DFT results

PBEsol predicts that Au5Ni4 (C2/m) has a ΔEf of 0.10 eV atom⁻¹.

rMS-RPBEl gives YCoF6 (R-3) (remark: doubtful: it includes the strain energy of another functional's geometry) a ΔEf of -2.76 eV atom⁻¹.